At the r²SCAN level, fcc Al(100) with one adsorbed Cl atom per cell (128 Å² surface cell) shows an avg. Al-Cl bond length, deposit–substrate of 2.17 Å. According to r²SCAN, CsCl-type RuAl(110) with 4.0 Cl atoms per nm², deposited at random and annealed (mean of 2 samples, 101 Å² surface cell) has an avg. Al-Cl bond length, deposit–substrate of 2.38 Å and an avg. Ru-Cl bond length, deposit–substrate of 2.47 Å.